r²SCAN predicts that chalcopyrite cadmium germanium arsenide has a ΔE_f of -0.15 eV per atom. In the lab, it shows a formation enthalpy of -64.8 kJ/mol.

r²SCAN gives Cd24Zn7VO32 (Cm, monoclinic) a ΔE_f of -1.33 eV per atom.

r²SCAN+rVV10 predicts that Rh7VSe36Cl24 (P1, triclinic) has a ΔE_f of -0.50 eV per atom.

r²SCAN+rVV10 predicts that zinc-blende copper(I) chloride (F-43m, cubic) has a ΔE_f of -0.58 eV per atom. As measured, it has a formation enthalpy of -137.2 kJ/mol, or -0.711 eV/atom.